r2SCAN+rVV10 gives trigonal La₂O₃(011̄1) grown on rhombohedral GeSb₂Te₄(0001) a work of separation of 0.368 J/m², a shortest distance across of 3.10 Å and an interface dipole of -0.286 eV.
r2SCAN+rVV10 predicts that cubic Nb₃Ge(111) grown on hexagonal SrAgP(0001) (remark: this method failed a lab check: work of separation) has a work of separation of 2.55 J/m².
r2SCAN+rVV10 predicts that hexagonal HfB₂(101̄1) grown on cubic KZnF₃(100) (remark: this method failed a lab check: work of separation) has a work of separation of 1.69 J/m².
r2SCAN+rVV10 gives orthorhombic Na₂S₅(110) grown on cubic Na₂O(110) a work of separation of 0.586 J/m², a shortest distance across of 1.73 Å and an interface dipole of 0.385 eV.